First-principles data

Q: What does r2SCAN meta-GGA give for BaLaNbO6Zn [P1, #1]?
A: The calculated band gap E_g is 3.65 eV.